LiMnTiF₆ in No. 150
functional: r2SCAN+U
magnetization: 0.45 T

FeCm₃O₆ in No. 36
functional: HSE06
calculated smallest valence-to-conduction band separation at the same k-point: 3.70 eV
calculated SOC-corrected band gap: 3.39 eV

half-Heusler ZrPdSn
functional: r2SCAN
incompressibility: 129 GPa

Au₅ZnIn in No. 63
functional: r2SCAN
reflectivity (450 nm): 69 %
reflectivity (550 nm): 73 %
reflectivity (633 nm): 74 %
reflectivity (650 nm): 74 %

tetragonal LaOF
functional: r2SCAN
principal EFG component V_zz at the La site: 3.50 ×10²¹ V/m²
La-site field-gradient asymmetry parameter: 0.00
magnitude of the La quadrupole coupling constant: 17.5 MHz
highest La NQR frequency: 3.74 MHz
principal EFG component V_zz at the O site: 0.148 ×10²¹ V/m²
O-site field-gradient asymmetry parameter: 0.00

Zr₂RuRh in No. 123
functional: r2SCAN
imaginary dielectric function ε_2 (interband only) at 3 eV: 15
imaginary dielectric function ε_2 (interband only) at 5 eV: 13

CaMg₄Cu₂ in No. 136
functional: r2SCAN
orbital-resolved DOS at E_F for Ca 3d (eV⁻¹ per Ca atom): 0.56
orbital-resolved DOS at E_F for Cu 3d (eV⁻¹ per Cu atom): 0.047

Hf₂ZrNiPt₂Al₃ in No. 38
functional: r2SCAN
electronic density of states at the Fermi level N(E_F): 0.21 per eV per atom

LaRh2SnGe in P4/nmm
functional: r2SCAN
incompressibility: 132 GPa

HgCdGeSe4 in I-4
functional: r2SCAN+rVV10 shifted to the HSE06 gap
n(0): 2.82
clamped-ion dielectric permittivity ε(∞): 7.96
refractive index at a wavelength of 589 nm: 3.20
Δn (long-wavelength limit): 0.034
refractive-index anisotropy at 589 nm: 0.022
direct absorption onset at α = 1 μm⁻¹: 1.65 eV

HfNi4Sn in F-43m
functional: r2SCAN
total DOS at the Fermi energy calculated with SOC: 0.66 per eV per atom

HfIr₇ in No. 225
functional: r2SCAN
enthalpy of formation: -0.41 eV per atom

BaBiTe₂F in No. 129
functional: HSE06
calculated E_g: 0.92 eV

BiNiTeO₆ in No. 163
functional: r2SCAN+U
5s-projected electron count per Te site in the occupied bands: 0.7
Te 5s-band center vs. E_F (occupied states): -9.99 eV
5p-projected electron count per Te site in the occupied bands: 1.2
Te 5p-band center vs. E_F (occupied states): -5.94 eV
2p-projected electron count per O site in the occupied bands: 5.0
O 2p-band center vs. E_F (occupied states): -3.27 eV

BaSnN2 in I-42d
functional: r2SCAN
enthalpy of formation: -0.44 eV per atom

BaPdGa4 in Pmma
functional: r2SCAN
magnitude of the Pd quadrupole coupling constant: 31.0 MHz
highest Pd NQR frequency: 9.18 MHz

La3NiC4 in C2/m
functional: r2SCAN
principal EFG component V_zz at the Ni site: -5.05 ×10²¹ V/m²
Ni-site field-gradient asymmetry parameter: 0.34
magnitude of the Ni quadrupole coupling constant: 19.8 MHz
highest Ni NQR frequency: 10.1 MHz

NaCaYCdF₈ in No. 119
functional: r2SCAN
d_NN(Y–F): 2.28 Å
d_NN(Cd–F): 2.34 Å
d_NN(Ca–F): 2.35 Å
d_NN(Na–F): 2.39 Å

Ca3LaMn2Ir2O12 in P1
functional: r2SCAN+U
5d-projected electron count per La site in the occupied bands: 1.2
La 5d-band center vs. E_F (occupied states): -4.46 eV
4f-projected electron count per La site in the occupied bands: 0.2
La 4f-band center vs. E_F (occupied states): -3.26 eV
3d-projected electron count per Mn site in the occupied bands: 4.9
Mn 3d-band center vs. E_F (occupied states): -4.26 eV

CsCdBi in No. 129
functional: r2SCAN+rVV10
ω_p: 1.31 eV
RMS Fermi velocity: 4.34 ×10⁵ m/s
ρ·λ: 145 ×10⁻¹⁶ Ω m²
lowest Drude plasma frequency: 0.27 eV
Drude plasma energy (maximum over directions): 1.60 eV
product of resistivity and electron mean free path along the most favourable axis: 99.2 ×10⁻¹⁶ Ω m²

Th₃PuN₆ in No. 2
functional: r2SCAN
electron density-of-states effective mass: 15 m0
effective density of states for electrons at T = 300 K: 1.5e+21 cm⁻³
energy separation to the next conduction band of the same spin: 0.11 eV
effective hole mass: 8.6 m0
density of states effective mass of holes: 6.3 m0
effective density of states at the valence band edge at 300 K: 4e+20 cm⁻³

ThPaN₃ in No. 62
functional: r2SCAN
c-axis hole mass m_h,c: 0.78 m0
a-axis hole mass m_h,a: 0.96 m0
hole effective mass along b: 2.4 m0

Ra₂HfSe₄ in No. 139
functional: r2SCAN+rVV10
atomic volume: 31.9 Å³ per atom

Ir₂Pt in No. 164
functional: r2SCAN
(ρλ)_max (worst transport axis): 5.74 ×10⁻¹⁶ Ω m²

CaIn₂P₂ in No. 194
functional: r2SCAN
shear modulus μ: 39.7 GPa
elastic modulus: 97.6 GPa
ν: 0.23
density: 4.44 g/cc
bulk modulus: 60.1 GPa
universal anisotropy factor A_U: 0.06

CsSn₅Cl₁₁ in No. 12
functional: r2SCAN+rVV10
VBM-referenced center of mass of the occupied Cl 3p partial DOS: -2.66 eV

CuInHfS₃ in No. 11
functional: HSE06
calculated smallest valence-to-conduction band separation at the same k-point: 1.55 eV
calculated SOC-corrected band gap: 1.43 eV
calculated direct gap E_g,dir with spin-orbit coupling included: 1.55 eV

Mg₃FeO₄ in No. 2
functional: r2SCAN+U
electron effective mass along a: 2.9 m0
electron effective mass at 12° from [01−1]: 15 m0
electron effective mass m* along a direction tilted 23° from the reciprocal axis b*: 23 m0

CsPuCl₄ in No. 14
functional: r2SCAN+rVV10
magnetic moment per atom: 0.83 μB/atom

C₁₇H₁₄N₄OS in No. 2
functional: r2SCAN+rVV10
enthalpy of formation: -0.02 eV per atom

Ag2ZnFeO4 in P2/m
functional: r2SCAN+U
enthalpy of formation: -1.02 eV per atom

NdCo2As2 in I4/mmm
functional: r2SCAN
Co site magnetic moment without 4f moments: 0.98 μ_B